{"compound": "gas-phase dissociative ionization e⁻ + AlCl(OEt) → AlCl + OEt⁺ (rearranged) + 2 e⁻", "method": "PBE0-D3(BJ)//ωB97X-D3(BJ)", "remark": "not checked against measurements", "thermochemical threshold at 0 K [eV]": 9.14}
{"compound": "aqueous acid–base equilibrium [CrO2(OH)2] ⇌ H⁺ + [CrO3(OH)]⁻", "method": "ωB97M-V/SMD//B3LYP-D4 with 12 explicit outer waters plus a DLPNO-CCSD(T) correction found without them", "remark": "the same calculation in ωB97M-V/SMD missed its lab check; the method's mean absolute error on like measurements is 1.9 log units; a large T1 diagnostic; a species often fell apart among outer waters", "acidity constant pK_a at 25 °C": -3.1}
{"compound": "H interstitial defect in the vicinity of the nitrided SiO2/4H-SiC{0001} polar-face interface", "system": "1.2 Å into the amorphous SiO2 from interface 2, the C face, (000-1), of 4H-SiC against nitrided SiO2, bonded to 1 N at charge +1, bonded to 1 O at charge -1", "method": "HISS", "remark": "one site in one model; the H stays a proton, with its electrons on the stack's own atoms; its depth differs with its charge; the same calculation in HSE06 missed its lab check", "+1/-1 trap level above the valence band edge of 4H-SiC [eV]": 2.47}
{"compound": "single Al adatom on Al(111) with 25% of the surface-layer atoms replaced by In", "method": "transition-state theory on r2SCAN+rVV10", "remark": "not checked against measurements; the added element's arrangement is assumed", "rate constant k_hop(25 °C) per path, easiest direction [s⁻¹]": 22000, "rate constant k_hop(100 °C) per path, easiest direction [s⁻¹]": 910000, "rate constant k_hop(250 °C) per path, easiest direction [s⁻¹]": 6.3e+07, "rate constant k_hop(400 °C) per path, easiest direction [s⁻¹]": 6.6e+08}
{"compound": "free pair of neutral copper and xenon atoms", "system": "lowest electronic state found, head-on collision, by centre-of-mass energy", "method": "scalar-relativistic LDA", "remark": "not checked against measurements", "turning-point distance for a collision energy of 1 eV [Å]": 2.017, "turning-point distance for a collision energy of 3 eV [Å]": 1.848, "turning-point distance for a collision energy of 10 eV [Å]": 1.614, "turning-point distance for a collision energy of 30 eV [Å]": 1.372, "turning-point distance for a collision energy of 100 eV [Å]": 1.101, "turning-point distance for a collision energy of 300 eV [Å]": 0.875}
{"compound": "gas-phase dissociation Ir(Me-amd)(CO)⁺ → Ir(CO) + Me-amd⁺ (rearranged)", "system": "Me-amd: N,N'-dimethylacetamidinato", "method": "ωB97M-V//ωB97X-D3(BJ)", "remark": "not checked against measurements", "ΔE of dissociation at 0 K [eV]": 4.91}
{"compound": "bare amorphous InGaZnO4", "system": "C atom (bonded to 3 H and N; C-N 1.44 Å; one of 7 alike) of intact adsorbed Sn(NMe2)4, coverage 0.86 per nm²", "method": "r2SCAN ΔSCF on r2SCAN+rVV10 geometries", "remark": "not checked against measurements; one small patch, and a learned potential made the glass", "C 1s binding energy shift with respect to C bound to 3 H and one N in gas-phase TDMASn [eV]": 0.52, "initial-state term of the carbon 1s core-level shift (CLS), taking carbon bonded to 3 H and N in an isolated Sn[N(CH₃)₂]₄ molecule as zero [eV]": 1.42, "final-state (screening) part of the C 1s shift (relative to C bonded to 3 H and N in gaseous Sn(NMe2)4) [eV]": -0.90}
{"compound": "α-quartz SiO2(0001) slab with a geminal hydroxyl coverage of 9.7 OH/nm²", "system": "ordered monolayer of the aminosilane C15H35NOSi (O-H* + R-SiMe2(NMe2) → O-SiMe2R* + HNMe2, R = 11-hydroxyundecyl), 1.95 molecules per nm², 2 per cell", "method": "BEEF-vdW on rev-vdW-DF2 geometries", "remark": "not checked against measurements", "ΔE_rxn per molecule (vs uncoated surface + gas, negative if favourable) [eV]": -1.23}
{"compound": "beta-PbF2 (111)", "system": "reaction Pb* + F* + Hhfac(g) → Pb(hfac)* + HF(g) at a top Pb atom (originally bonded to 7 F), 1.35 nm² cell", "method": "r2SCAN+rVV10", "remark": "not checked against measurements", "reaction energy of the ligand's uptake [eV]": -0.63}
{"compound": "amorphous In-Ga-Zn-O (In:Ga:Zn = 2:1:3)", "system": "Zn atom (bonded to 4 O; 3.47 Å from the defect) at an O vacancy holding one H (charge +1; as H on metal; the missing O was bonded to 2 In and 1 Zn; nearest metals Zn at 1.8 Å, In at 2.0 Å, In at 2.3 Å, In at 3.3 Å and Zn at 3.5 Å)", "method": "HSE06 on r2SCAN geometries", "remark": "such values missed their lab check; a learned potential made the glass", "⁶⁷Zn NMR quadrupolar coupling parameter C_Q [MHz]": -15.7}
{"compound": "MoO3(C2H4NO2)2²⁻ ion in water solution", "system": "distorted octahedral, singlet, ligand bound by 2 amine N and 1 carboxyl O; ligand, in any protonation state: glycinate", "method": "B3LYP-D4/C-PCM with no outer waters", "highest harmonic frequency [cm^-1]": 3545}
{"compound": "rhombohedral Sb2Te3", "space_group": "#166", "system": "yttrium substitutional on antimony (Y(Sb)), in the growth that favours it most, with chemical potentials relative to the elements of -3.89 eV for Y and 0 eV for Sb", "method": "r2SCAN+rVV10 with HSE06 band edges", "remark": "an unsure finite-size correction; not checked against measurements", "formation energy in the 0 charge state with the Fermi level at the valence band maximum [eV]": 0.26, "defect formation energy at mid-gap [eV]": 0.26}
{"compound": "reaction B(NCO)3(g) + e⁻ → B(NCO)2⁺(g) + NCO⁻(g) + e⁻", "method": "r2SCAN-D4//ωB97X-D3(BJ)", "remark": "not checked against measurements", "thermochemical threshold at 0 K [eV]": 8.81}
{"compound": "PtAl", "space_group": "P213", "system": "stoichiometric crystal", "method": "r2SCAN + transition-state theory with r2SCAN vibrations", "remark": "this method missed its lab check on diffusion in compounds; a lower path may exist", "-d ln D/d(1/k_BT) at 300 °C, D being the net-transport (not tracer) diffusivity of Pt [eV]": 3.96, "log10 D_Pt (cm²/s) at 100 °C, net transport, not tracer": -53.3, "log10 D_Pt (cm²/s) at 300 °C, net transport, not tracer": -34.6, "log10 D_Pt (cm²/s) at 400 °C, net transport, not tracer": -29.5, "pre-exponential term D_0 of Pt diffusion (net transport, not tracer) [cm²/s]": 1, "V_a of D_Pt (net-transport diffusivity, not tracer) [atomic volumes]": 1.01}
{"compound": "the gas-phase dissociative electron attachment e⁻ + C2H5F → CH2FCH2 + H⁻", "system": "parent molecule: fluoroethane", "method": "PBE0-D3(BJ)//ωB97X-D3(BJ)", "remark": "not checked against measurements", "thermochemical threshold at 0 K [eV]": 3.62}
{"compound": "(CH3)2NNH2 adsorbed on Hf/N-terminated HfN(100)", "method": "detailed balance with unit sticking on r2SCAN+rVV10//rev-vdW-DF2", "remark": "the same calculation in rev-vdW-DF2 missed its lab check on binding energies; the program warned about an electronic state", "log10(k_d/s⁻¹) for desorption at 200 °C": 1.4, "log10(k_d/s⁻¹) for desorption at 300 °C": 4.2, "log10(k_d/s⁻¹) for desorption at 400 °C": 6.2}
{"compound": "zinc-blende SiGe", "space_group": "#216", "system": "interstitial oxygen atom (O(i)), an ordered alloy, charge 0, Cs symmetry, atom: the defect's O, with 1 Si and 1 Ge as neighbours", "method": "r²SCAN", "maximum eigenvalue of the atom's 3×3 on-site Hessian block (all other atoms frozen) [eV/Å²]": 50.1, "second-largest eigenvalue of the single-atom Hessian (all other atoms frozen) [eV/Å²]": 5.20, "on-site IFC (softest axis, other atoms fixed) [eV/Å²]": 0.92}
{"compound": "clean Mo(110)", "system": "reaction SiH2Cl2 → SiH2Cl* + Cl* (dissociative adsorption), 1.12 nm² cell", "method": "rev-vdW-DF2//r2SCAN+rVV10", "remark": "r2SCAN+rVV10 missed its lab check on barriers; a lower path may exist", "barrier height referenced to the adsorbed state [eV]": 0.01, "transition-state energy relative to the separated reactants [eV]": -2.56, "activation energy for the back reaction [eV]": 0.95}
{"compound": "free pair of neutral titanium and copper atoms", "system": "lowest electronic state found, classical scattering by the repulsive part of the potential, by centre-of-mass energy", "method": "scalar-relativistic r2SCAN", "remark": "not checked against measurements", "σ_m at 100 eV [Å²]": 3.18, "σ_m at 300 eV [Å²]": 1.93, "σ_m at 1000 eV [Å²]": 1.03, "σ_m at 3000 eV [Å²]": 0.531}
{"compound": "gaseous TiF4(C2H4)", "system": "name: (ethylene)tetrafluorotitanium", "method": "ωB97M-V without VV10//ωB97X-D3(BJ)", "remark": "not checked against measurements", "mean static electronic polarizability volume α′ [Å³]": 8.85}
{"compound": "Ga-Zn-O in the amorphous phase (Ga:Zn at. ratio 1:2)", "system": "O atom (of a hydroxyl; neighbours Zn at 2.00 Å (which has 4 O), Zn at 2.06 Å (4 O), Zn at 2.08 Å (4 O); H at 0.970 Å; 0.97 Å from the defect) at interstitial H (charge -1; as a hydroxyl; nearest metals Zn at 2.4 Å, Ga at 2.5 Å, Zn at 2.5 Å, Zn at 2.5 Å and Ga at 3.0 Å)", "method": "LAK ΔSCF on r2SCAN geometries", "remark": "a learned potential made the glass; metals trap two of the electrons, and in HSE06 such forms are almost never as stable as charge +1; without the cell's charged background, about 0.2 eV higher per unit of positive charge", "O 1s core-level binding energy shift relative to the O average in the defect-free film [eV]": 1.68}
{"compound": "w-AlN:In with In at 8.33% of cation sites", "system": "(0001) film at -3% biaxial strain, one quasi-random Al44In4N48 cell, single domain", "method": "GGA-PBEsol", "remark": "not checked against measurements", "C11 [GPa]": 408, "C12 [GPa]": 174, "C13 [GPa]": 112, "C33 [GPa]": 426, "C44 [GPa]": 90}
{"compound": "a bilayer of α-In2Se3-type Ga2Se3 (fourfold side down) on α-In2Se3-type Ga2Se3 (fourfold side up) with its upper layer shifted 5/12 of the cell's long diagonal from AcBbA AbBcA stacking", "system": "sites lettered from the bottom, anions in capitals, AcBbA BcCaB is at 1/3", "method": "r2SCAN+rVV10", "remark": "not checked against measurements", "E − E(AcBbA BcCaB) [meV per unit cell]": 8.03, "vertical separation between the closest atomic planes of neighboring layers [Å]": 3.361, "potential step (top vacuum minus bottom vacuum) [mV]": -13.3}
{"compound": "t-phase ZrO2 (P42/nmc) with 12.5% Y (cation-site basis) and 3.12% compensating O vacancies (O-site basis)", "system": "stress-free, one quasi-random Zr28Y4O62 cell", "method": "GGA-PBEsol", "remark": "the same calculation in r2SCAN+rVV10 missed its lab check", "orientationally averaged static dielectric constant, clamped cell": 38.8, "smallest eigenvalue of the static ε_r tensor at zero strain change": 29.5, "ε_2^S (static, ε_1^S ≤ ε_2^S ≤ ε_3^S, principal values)": 38.7, "highest principal static k value at fixed strain": 48.2}